crystal & symmetry & case & expt. & method & remark & surface energy per unit area [J/m^2] \\
\hline
monoclinic ordered ZnI1.5Cl1.5(11-1) surface & No. 5 & - & - & r2SCAN & - & 0.1 \\
Cs2BiTe2I & P-3m1 & (01-12) surface & - & r²SCAN+rVV10 & - & 0.2 \\
rhombohedral Mg10N(10-17) surface & No. 166 & - & - & r2SCAN & - & 0.8 \\
rhombohedral Ag3NSeO3(10-11) surface & No. 161 & - & - & r2SCAN & - & 0.5 \\
tetragonal AgZnIn4(110) surface & No. 125 & - & - & r2SCAN & - & 0.5 \\
orthorhombic Ti4GaN2(130) surface & No. 63 & - & - & r2SCAN & - & 1.8 \\
trigonal Mn3CoNi2(11-20) surface & No. 164 & - & - & r2SCAN & - & 2.4 \\
orthorhombic magnesium germanium nitride(210) surface & No. 33 & - & - & r2SCAN & may be polar & 2.0 \\
thortveitite (scandium disilicate) & No. 12 & (110) face & - & r2SCAN & - & 1.0 \\
HgIn6Te4 & P-1 & (100) surface & - & r²SCAN+rVV10 & perhaps lowered by a distortion & 0.3 \\
Sr2Pd2Al & Immm & (013) surface & - & r2SCAN & - & 0.8 \\
orthorhombic RbZn2Sb2(100) surface & No. 62 & - & - & r2SCAN & - & 0.3 \\
orthorhombic calcium fluoride(010) surface & - & - & CaF2 (Fm-3m): surface energy 0.45 J/m² (298 K) & r2SCAN & - & 0.7 \\
orthorhombic lead metaniobate(100) surface & No. 60 & - & - & r2SCAN & - & 0.4 \\
tetragonal Tl2MgSnTe4(110) surface & No. 121 & - & - & r²SCAN+rVV10 & - & 0.3 \\
tetragonal PdGa2Te4(112) surface & No. 87 & - & - & r2SCAN & - & 0.4 \\
tetragonal Ba4PdAs2(100) surface & No. 122 & - & - & r²SCAN+rVV10 & - & 0.6 \\
GeSi2O6 & P43212 & (103) surface & - & r2SCAN & - & 1.5 \\
monoclinic Cs3BiTe3(11-1) surface & No. 15 & - & - & r²SCAN+rVV10 & perhaps lowered by a distortion & 0.2 \\
orthorhombic NbRuB2(011) surface & No. 26 & - & - & PBEsol & - & 2.9 \\
trigonal K3Nb3O6(BO3)2(0001) surface & No. 157 & - & - & r2SCAN & - & 0.6 \\
orthorhombic ordered Hf2In0.5Ga0.5C(001) surface & No. 51 & - & - & r2SCAN & - & 1.9 \\
orthorhombic TiNb2V2O6(010) surface & No. 63 & - & - & r²SCAN+U & - & 1.8 \\
Ca2Cu3Zn14 & R-3m & (01-12) surface & - & r2SCAN & - & 1.2 \\